DFT results

| compound | space group | case | method | result |
|---|---|---|---|---|
| Cu3Ge (copper germanide) | Pm-3m, no. 221 | - | PBEsol | DOS within ~0.2 eV of E_F 0.310 states/eV per atom; Fermi velocity averaged over the Fermi surface 9.870 10⁵ m/s; arithmetic mean of the Voigt and Reuss shear moduli 48.99 GPa; Hill Young's modulus E_H 132.3 GPa; second-order elastic constant C11 196.7 GPa; second-order elastic constant C12 123.3 GPa |
| ScGe2GaTe5 | P3m1, no. 156 | on the lattice of ScGe2SbTe5 | LDA | DOS within ~0.2 eV of E_F 0.372 states/eV per atom |